Calculated properties

PBEsol on HSE06 geometries run on zinc-blende Si0.5Ge0.5, technetium at the silicon position, an ordered alloy, charge 0, spin 1/2, about D2d symmetry, nucleus: Si with 4 Ge at 2.40 Å, 7.85 Å from the atom with the most spin, mean of 8 alike (remark: another electronic state than HSE06's; not a gapped ground state in this method) finished: net spin on the atom (in its Voronoi cell) = 0.003 electrons
ωB97M-V/C-PCM//B3LYP-D4 run on the aqueous oxidation of the Si-As bond of SiH2(OH)-AsH2 (a cluster model of arsenic-doped silicon) by H2O2 with HF, 3 further explicit waters, etchant at 1 mol/L, its parts already together, an alternative to the lowest path found, multistep oxidation (remark: this method missed its lab check) finished: Gibbs energy barrier at 25 °C (largest rise from the reactants or any minimum reached first) = 83.4 kJ/mol
r²SCAN+rVV10 run on short-circuited MIM structure (insulator: wurtzite AlN(0001), electrodes: RuAl(110)), 8 cation planes thick, CsCl-type RuAl strained to fit the film, abrupt single-domain model, polarized from bottom to top, with one N moved from the film's outermost layer into the electrode at the top interface, one per 83 Å², neutral cell (remark: not checked against measurements; the electrode is strained by up to 6.2%; an electrode reconstructed) finished: energy to move that N into the electrode = 2.86 eV, number of electrons that the defect gives the bottom electrode's own atoms (Bader) = -0.11, number of electrons that the defect gives the top electrode's own atoms (Bader) = -0.33, Bader charge of the moved N = -1.63 e, depth of the moved N past the electrode's first metal plane = 2.04 Å
r²SCAN+rVV10 on rescaled r²SCAN geometries run on Nb in Im-3m, bound vacancy–fluorine pair, equilibrium vacancies, 1 bar F2, compound formation excluded (remark: not checked against measurements; beyond the dilute limit, so only a formal value) finished: log10 of the solubility in F atoms per host atom (100 °C) = 11.7, log10 of the solubility in F atoms per host atom (400 °C) = 5.1, log10 of the solubility in F atoms per host atom (800 °C) = 2.1
r²SCAN on HSE06 geometries run on monoclinic HfO2, complex formed by titanium at the hafnium position and lutetium at the hafnium position, charge 0, spin 1/2, about C1 symmetry, nucleus: O with 3 Hf at 2.04 to 2.15 Å, 2.74 Å from the atom with the most spin (remark: in a test radical the isotropic part was over 25% off the all-electron value) finished: isotropic ¹⁷O hyperfine coupling a = -9.22 MHz, axial ¹⁷O hyperfine coupling b (A∥ = a + 2b) = -8.69 MHz
HSE06 hybrid DFT run on wurtzite AlN in P63mc, Mg on Al's site next to a vacancy of N, charge +1, spin 1/2, about Cs symmetry, nucleus: Al with 3 N at 1.83 to 1.85 Å, with the most spin, mean of 2 alike (remark: the isotropic part lacks core polarization) finished: principal ²⁷Al hyperfine value (smallest in size) = 45.8 MHz, principal ²⁷Al hyperfine value (middle in size) = 46.1 MHz, principal ²⁷Al hyperfine value (largest in size) = 86.7 MHz
PBEsol on HSE06 geometries run on Si3N4/Si(111), N vacancy (charge -1; 1.2 Å into the amorphous Si3N4 from the interface; nearest its centre are Si at 1.6 Å, Si at 1.7 Å and Si at 2.1 Å) in a stack (remark: atoms' shifts narrowly missed their lab check; one small model of the interface) finished: initial-state N 1s binding-energy shift caused by the defect (one atom 3.5 Å from the defect's centre, the higher in value of 2 sorts there) = -0.21 eV, initial-state Si 2p binding-energy shift caused by the defect (one atom 3.7 Å from the defect's centre) = -0.41 eV, initial-state N 1s binding-energy shift caused by the defect (one atom 3.7 Å from the defect's centre) = -0.09 eV, initial-state N 1s binding-energy shift caused by the defect (one atom 3.8 Å from the defect's centre) = -0.10 eV
ωB97X-D3(BJ) run on gas-phase conversion of SnCl4 to Sn(CH3CH2O)Cl3 via protonolysis by CH3CH2OH with release of HCl finished: Sn-O distance (new bond in the first product) = 1.92 Å, Sn-O Mayer bond order (new bond in the first product) = 0.96, Hirshfeld charge on the Sn in the first product = 0.62 e, H-Cl distance (new bond in the second product) = 1.28 Å, H-Cl Mayer bond order (new bond in the second product) = 0.99
HSE06-D3(BJ) on r²SCAN+rVV10 geometries run on one Cl atom on freestanding graphene with a di-vacancy, at the saddle point for passage through the sheet (remark: bonds of the sheet break open) finished: net spin moment = 1 μB
LAK on r²SCAN geometries run on amorphous gallium-zinc oxide (1:1 Ga:Zn), Zn atom (bonded to 4 O; 3.31 Å from the defect) at interstitial H (charge -1; as H on metal; nearest metals Zn at 1.6 Å, Ga at 2.1 Å, Ga at 2.4 Å, Zn at 3.0 Å and Zn at 3.1 Å) (remark: such values missed their lab check; a learned potential made the glass; usually not the lowest form at this charge) finished: quadrupole coupling C_Q of ⁶⁷Zn = -15.8 MHz
HSE06 hybrid DFT run on normal Si-O bond in the near-interface region of SiO2 on the polar faces of Al0.25Ga0.75N, 1.4 Å into the amorphous SiO2 from interface 2, the N face, (000-1), of Al0.25Ga0.75N against SiO2, total charge 0, reaction: Si-O + H2 → Si-H + H-O (remark: one path at one site in one model; the bonds that change differ from those named; the reactants have a lower arrangement; the products have a lower arrangement; not checked against measurements) finished: reaction energy (final less initial state) = 1.62 eV
r2SCAN meta-GGA run on amorphous In-Ga-Zn oxide (In:Ga:Zn = 1:4:1), Ga atom (bonded to 4 O; 3.97 Å from the defect) at an O vacancy with one H 3.1 Å away (charge -1; as H on metal; the missing O was bonded to 3 Ga; the metals nearest to the vacant site are Ga at 1.6 Å, Ga at 2.3 Å, Ga at 2.6 Å, Ga at 3.0 Å and Zn at 3.2 Å) (remark: such values missed their lab check; a learned potential made the glass; it may ionize in a larger cell; metals trap two of the electrons, and in HSE06 such forms are almost never as stable as charge +1; includes a lasting rearrangement of the glass) finished: quadrupole coupling C_Q of ⁷¹Ga = -14.3 MHz, field-gradient asymmetry η = 0.88
HSE06 on r²SCAN geometries run on GaN in P63mc, Be interstitial at a perfect basal screw dislocation, Burgers vector 1/3⟨11-20⟩, line along ⟨11-20⟩, core structure: shuffle set, in the middle of a six-membered ring, one defect per 12.7 Å of line (remark: not checked against measurements) finished: most stable charge state (at the core, Fermi level at mid-gap) = 2 e, most stable charge state (in the bulk, Fermi level at mid-gap) = 2 e, transition level above the bulk valence band (+2/+1, at the core) = 1.92 eV, transition level above the bulk valence band (+1/0, at the core) = 2.07 eV
r2SCAN meta-GGA run on IrO2 in P42/mnm, interstitial S, most stable site, S takes a site of O and pushes that atom out, S next to 1 O, host O displaced off the lattice sites, S taken from S2 gas (remark: not checked against measurements) finished: solution energy (without zero-point energy) = 3.73 eV, solution energy (with zero-point energy) = 3.81 eV
binary-encounter-Bethe (BEB) theory on G0W0 levels//ωB97X-D3(BJ) run on gaseous GaMe(SMe), name: (methanethiolato)(methyl)gallium (remark: not checked against measurements) finished: total electron-impact ionization cross section at 8 eV = 0.0761 Å², total electron-impact ionization cross section at 10 eV = 0.604 Å², total electron-impact ionization cross section at 12 eV = 1.59 Å², total electron-impact ionization cross section at 15 eV = 3.32 Å², total electron-impact ionization cross section at 20 eV = 6.62 Å², total electron-impact ionization cross section at 30 eV = 10.8 Å²
r²SCAN on r²SCAN+rVV10 geometries run on (111)-oriented CoSi2 with a bare surface ending in the atomic planes Si, Co, Si, Ga atom (in a molecule with no bond to the surface; bonded to 3 C) of intact adsorbed GaEt3, areal coverage of 0.91 per square nanometer (remark: at best metastable, as a reacted form is lower; a charge-transfer final state, so the main line may lie higher) finished: Bader charge of Ga (with the core hole, counting its charge) = 1.17 e, adsorbate's gain of Bader electrons with the core hole (which overstates the charge transfer) = 0.67
RPBE run on TiB2 in P6/mmm, AlB2-type crystal, [-12-10] shear loading on (10-10), cell otherwise free to relax finished: true shear stress (at 35% shear strain) = 43.1 GPa
HSE06 hybrid DFT run on low quartz (SiO2), complex formed by hafnium at the silicon position and carbon at the silicon position, charge +1, spin 1/2, about C1 symmetry, nucleus: Hf with 4 O at 1.89 to 2.04 Å, part of the defect, 2.94 Å from the atom with the most spin (remark: the isotropic part lacks core polarization) finished: isotropic ¹⁷⁷Hf hyperfine coupling a = -1.01 MHz, axial ¹⁷⁷Hf hyperfine coupling b (A∥ = a + 2b) = -0.09 MHz
ωB97M-V/C-PCM//B3LYP-D4 run on Ge–F bond cleavage in Ge(OH)3-F by HF in aqueous solution, associative alternative to the lowest reaction path identified, at 1 M etchant with 3 more explicit waters (remark: this method missed its lab check) finished: Gibbs energy barrier at 25 °C (largest rise from the reactants or any minimum reached first) = 35.3 kJ/mol
r2SCAN meta-GGA run on In-Ga-Zn oxide (amorphous, 1:1:4 metal atomic ratio), O atom (bonded to 1 Ga and 3 Zn; 3.46 Å from the defect) at an O vacancy with one H 4.2 Å away (charge -1; as H on metal; the missing O was bonded to 4 Zn; the metals nearest to the vacant site are Zn at 1.5 Å, Zn at 1.7 Å, In at 2.1 Å, Zn at 2.7 Å and Zn at 3.3 Å) (remark: such values missed their lab check; a learned potential made the glass; it may ionize in a larger cell; metals trap two of the electrons, and in HSE06 such forms are almost never as stable as charge +1) finished: quadrupole coupling C_Q of ¹⁷O = 2.21 MHz, field-gradient asymmetry η = 0.62
rev-vdW-DF2 on r²SCAN+rVV10 geometries run on single Zr atom on suspended 1H-MoS2 monolayer with a 21.8° 5-7 tilt grain boundary having Mo-Mo bonds (remark: not checked against measurements; assumes that the spin changes freely; leaving the opening costs more) finished: barrier to pass through the sheet from where it lands = 2.09 eV
PBE0-D3(BJ)/SMD//B3LYP-D4 run on the aqueous cleavage of the Si-O bond of SiF-O at a bridgehead of the cage Si(OSiH2O)3SiH (a cluster model of SiO2) by HF, 3 further explicit waters, etchant at 1 mol/L, associative path (remark: this method missed its lab check) finished: Gibbs energy of the reactant complex relative to the separated reactants (25 °C) = 36.1 kJ/mol, Gibbs energy of the first transition state relative to the separated reactants (Si-F forms and H transfer, 25 °C) = 60.4 kJ/mol, Gibbs energy of the first intermediate relative to the separated reactants (adduct, 25 °C) = 41.5 kJ/mol, Gibbs energy of the second intermediate relative to the separated reactants (adduct, 25 °C) = 43.4 kJ/mol, Gibbs energy of the third transition state relative to the separated reactants (Si-O breaks, 25 °C) = 45.9 kJ/mol, Gibbs energy of the product complex relative to the separated reactants (25 °C) = 14.0 kJ/mol
r²SCAN molecular dynamics run on clean β-Si3N4 (0001) surface after reconstruction, one impact of a neutral 25 eV Br atom, impinging along the normal, 0.1 Å from the highest Si atom, its line 0.10 Å from an Si 0.6 Å down from the top and 1.66 Å from an N at the top, 0 K slab, depth counted downward from the host's highest atom, negative above it (remark: one trajectory, not a mean) finished: depth of the projectile (at 68.2 fs) = -0.21 Å, depth of the projectile (at 106.8 fs) = 0.24 Å, depth of the projectile (at 136.5 fs) = -0.08 Å, depth of the projectile (at 164.2 fs) = -0.57 Å, depth of the projectile (at 228.3 fs) = -1.71 Å, depth of the projectile (at 269.9 fs) = -1.94 Å
HSE06 ΔSCF on r²SCAN+rVV10 geometries run on hydroxylated β-Ga2O3(010), with 5.8 terminal OH and 5.8 bridging OH per nm², Al atom (in C2H6Al; bonded to 2 C, and to 3 O of the surface) of the adsorbed product of the step O-H* + AlMe3 → O-AlMe2* + CH4, coverage 0.73 per nm² (remark: not checked against measurements; the product may have lower forms) finished: core-level Al 2p3/2 binding-energy shift (relative to Al bonded to 3 C in gaseous AlMe3) = -1.67 eV